DFT results

According to LAK ΔSCF on r2SCAN geometries, an O atom (neighbours Ga at 1.86 Å (which has 4 O), Zn at 1.99 Å (4 O), In at 2.34 Å (6 O), In at 2.44 Å (5 O); 2.9 Å from the defect) at an O vacancy holding one H (charge -1; as H on metal; the missing O was bonded to 2 In and 1 Zn; nearest metals Zn at 1.8 Å, In at 2.3 Å, In at 2.3 Å, Ga at 3.2 Å and Ga at 3.7 Å) in amorphous InGaZnO4 of low density (4.75 g/cm³) (remark: not checked against measurements; a learned potential made the glass; metals trap two of the electrons, and in HSE06 such forms are almost never as stable as charge +1; without the cell's charged background, about 0.2 eV higher per unit of positive charge) has an O 1s binding energy relative to the average for oxygen in the defect-free film of -0.58 eV.
According to r2SCAN ΔSCF, a substitutional C impurity at the O site next to interstitial H in α-quartz O₂Si in P3₂21 (charge -1, atom: O with 2 Si at 1.59 to 1.66 Å, 2.9 Å from the defect) (remark: such values missed their lab check) has an O 1s core-electron binding energy shift (ΔCEBE) relative to the pristine lattice of -1.61 eV, an initial-state O 1s binding-energy shift with respect to the pristine crystal of -1.46 eV and a screening contribution to the O 1s binding-energy shift with respect to the pristine crystal of -0.15 eV.